crystal & symmetry & system & functional & result \\
\hline
h-BN & P63/mmc & +1.5% uniaxial strain along [1-100] & non-SCC DFTB+LJ (tight binding) & effective mass of electrons 0.58 m0 \\
tetragonal NbIrGa₅ & #123 & - & LAK & N(E) within ~0.2 eV of E_F 0.444 states/eV per atom \\